In5Bi3 (I4/mcm); r2SCAN+rVV10; G: 7 GPa; E: 20 GPa
Pr2BaTe2F4 (I4/mmm); r²SCAN; G: 38 GPa; E: 97 GPa
tantalum vanadium oxide (TaVO5) (Pnma); r2SCAN+D4; G: 47 GPa; E: 124 GPa
intermetallic NbCu3 (Cmcm); r²SCAN; G: 72 GPa; E: 190 GPa
WO3 (Fd-3m); r²SCAN; G: 111 GPa; E: 262 GPa
β-lithium aluminate; r²SCAN; G: 63 GPa; E: 156 GPa
intermetallic Ni3Ga3Al (R3m); r²SCAN; G: 52 GPa; E: 141 GPa
titanium beryllium germanide (Ti3Be2Ge2) (Immm); r²SCAN; G: 90 GPa; E: 222 GPa